| Crystal | Space group | Functional | Remark | Mixing energy relative to Pt$_{3}$O$_{4}$ and Pt$_{3}$S$_{4}$ in the Pm$\bar{3}$n structure [meV atom⁻¹] |
|---|---|---|---|---|
| Pt$_{6}$S$_{7}$O | #155 | SevenNet-l3i5 (machine-learned potential) | doubtful: the cell and its end members may not have kept one structure | 89.22 |